Simulation summary

[PBEsol] HfZrMoRh [F-43m], neutral vacant Zr site, 32-atom cell: mean density of states in a window of roughly ±0.4 eV centred on EF = 0.975 states/eV per atom
[r2SCAN] Nb4Sn3(101) surface [I4/mmm], 7.0 Å film: electron work function = 3.7 eV